Crystal, Symmetry, Case, Method, Remark, Formation energy E_f [eV]
Tl2InBiBr6, R3, "neutral interstitial hydrogen (H_i), 30-atom cell, μi = μi(pure element)", DFT-r2SCAN, doubtful: it includes the strain energy of another functional's geometry, 1.24
PdAu3Al, C2/m, "neutral gold self-interstitial (Au_i), 30-atom cell, μi = μi(pure element)", DFT-r2SCAN, -, 2.47